Calculations on a Pt atom (in C8H13Pt; bonded to 4 C, and to 3 Ir of the surface) of the adsorbed product of the step Pt(MeCp)Me3 → Pt(MeCp)Me2* + Me* on Ir(111) (clean surface) (0.98 nm⁻² coverage) with r2SCAN ΔSCF on r2SCAN+rVV10 geometries (remark: not checked against measurements; the product may have lower forms; less sure for a transition metal in a compound) yield a core-level Pt 4f7/2 binding-energy shift (relative to Pt bonded to 8 C in gaseous Pt(MeCp)Me3, after adding the adsorbate-free surface's work function) of -1.30 eV, an initial-state part of the Pt 4f7/2 shift (relative to Pt bonded to 8 C in gaseous Pt(MeCp)Me3, after adding the adsorbate-free surface's work function) of 1.51 eV and a final-state (screening) part of the Pt 4f7/2 shift (relative to Pt bonded to 8 C in gaseous Pt(MeCp)Me3, after adding the adsorbate-free surface's work function) of -2.81 eV.